Simulation summary

1. Fr2 Na2 Se1 Te1 [No. 74]: hybrid DFT (HSE06) (remark: doubtful: it includes the strain energy of another functional's geometry) ΔE_mix vs. P4/nmm FrNaTe and P4/nmm FrNaSe 9.984 meV atom⁻¹